Calculated properties

DFT (r2SCAN) predicts that Ni-substituting Sn at the [001] symmetric tilt Σ5 (310) grain boundary in CsCl-type NiAl (segregation site: most open Ni, boundary area per solute atom = 0.78 nm²) (remark: not checked against measurements) has a segregation energy from a substitutional site in bulk NiAl (negative if bound) of -1.54 eV.